Simulation summary

compound & case & method & remark & result \\
\hline
the reaction CH2CHOH* → CH2COH* + H* on Rh(111) & - & harmonic transition-state theory on rev-vdW-DF2 & this method missed its lab check on barriers & lg(k_fwd/s⁻¹) at 200 °C 10.3; lg(k_fwd/s⁻¹) at 300 °C 10.9; lg(k_fwd/s⁻¹) at 400 °C 11.3; log10 of the backward rate constant in site⁻¹ s⁻¹ at 300 °C and unit coverages 7.1; log10 of the reactive sticking coefficient at 300 °C 0.0 \\
1T-HfS2 monolayer, free-standing, with adjacent upper-face and lower-face S vacancies at minimum separation and one Na atom & adsorbed state, 46-atom supercell of the sheet & r²SCAN+rVV10 & - & HOMO energy relative to the vacuum level on the atom's side -4.35 eV; bottom empty electronic level, measured from the vacuum level on the side where the atom sits -4.23 eV \\